First-principles data

r2SCAN+rVV10 predicts that the (0001) surface of ScRuGe [P-62m] has a surface formation energy of 2.27 J m⁻².
DFT-r2SCAN predicts that orthorhombic Lu3B5O12 [Pmna, No. 53] has a crystal density of 7.08 g/cm^3, an energy relative to the most stable decomposition products of 0 meV per atom and a crystal binding energy relative to isolated atoms of 7.05 eV atom⁻¹.
HSE06 with spin-orbit coupling predicts that CaPbSe2 [P4/mmm] has a calculated band-gap energy of 0.23 eV.
DFT-PBEsol predicts that monoclinic Cd2GaBi5 [Cm, No. 8] has a crystal density of 9.72 g/cm^3, an energy relative to the most stable decomposition products of 81 meV per atom and a D(E_F) of 0.36 per eV per atom.
DFT-r2SCAN gives orthorhombic SrCa3Pt(102) surface [Pbcm, No. 57] a surface formation energy of 0.57 J m⁻².
DFT-HSE06 predicts that monoclinic Sc2OSe2 [C2/m, No. 12] has a calculated smallest direct gap of 2.48 eV, a calculated band gap with SOC of 1.90 eV, a crystal density of 4.32 g/cm^3 and an energy relative to the most stable decomposition products of 43 meV per atom.
DFT-HSE06 predicts that tetragonal ordered SrCd0.5Zn0.5S2 [I-42m, No. 121] has a calculated band-gap energy of 2.65 eV.
DFT-PBEsol gives hexagonal Y5Sb3(10-12) surface [P63/mcm, No. 193] a work function Φ of 3.34 eV.
DFT-r2SCAN gives orthorhombic Hf2ZnN [Cmcm, No. 63] a crystal density of 12.11 g/cm^3, an energy relative to the most stable decomposition products of 41 meV per atom, a crystal binding energy relative to isolated atoms of 5.84 eV atom⁻¹ and a D(E_F) of 0.39 per eV per atom.
r2SCAN+U predicts that CuCrO4 [Cmcm] has an enthalpy of formation of -1.36 eV atom⁻¹.
rev-vdW-DF2 predicts that BiSbTe3 [R3m] has an enthalpy of formation of -0.17 eV atom⁻¹.
r2SCAN+rVV10 gives MgNi2Bi4 [Cmcm] a bulk modulus of 42 GPa.